RhBiS (P213, cubic); PET-OMAD-S (machine-learned potential); volume per atom: 19.0 Å^3/atom
VPd2Pt (P4/mmm, tetragonal), -2.4% biaxial strain in the (100) plane, other dimensions held; rSCAN; electronic density of states near the Fermi level (within about 0.2 eV): 0.848 states/eV per atom; ⟨vF⟩: 2.946 10⁵ m/s; degree of spin polarisation around EF: 73.16 %; largest local magnetic moment (spin contribution): 1.567 Bohr magnetons
ZnGeO3 ilmenite, -1.2% biaxial strain in the (0001) plane; r²SCAN (remark: without LO-TO splitting); highest-frequency Γ mode without LO–TO splitting: 722 1/cm
HfAuCuZn (F-43m); HSE; K0: 139 GPa
LuScN2 (P3m1); r2SCAN+SOC; heat of formation: -2.12 eV per atom
V3Se2 (I4/mmm, tetragonal); r²SCAN; electronic density of states near the Fermi level (within about 0.2 eV): 0.609 states/eV per atom
HfZrNbN3 (P-6m2, hexagonal); PET-MAD-S 1.6 (machine-learned potential); K0: 238 GPa
LuScB2O6 (R-3), +0.5% uniaxial strain along [0001]; CAM-B3LYP; frequency of the lowest Γ-point optical mode (negative values denote imaginary frequencies): 142.8 1/cm